Crystal; Space group; Case; Theory; Remark; Result
ordered MgS0.6Te0.4; R3m; -; PET-OMat-S (machine-learned potential); without LO-TO splitting; highest zone-center phonon 380 cm⁻¹
tetragonal perovskite strontium tin oxide; -; -; DFT (PBE); -; "lowest optical phonon at the zone centre (negative if imaginary) -90.86 cm⁻¹; mean electronic relative permittivity 4.520; long-wavelength refractive index (mean over directions) 2.126"
ordered Ge0.5Si2.5N4; I-4; +2% isotropic strain within the (110) plane; DFT (PBE); -; mean in-plane stress, positive in tension 9.747 GPa
ordered TiTe0.25Se0.75; P-6m2; -; SevenNet-0 (machine-learned potential); -; volume 18.2 Å³ per atom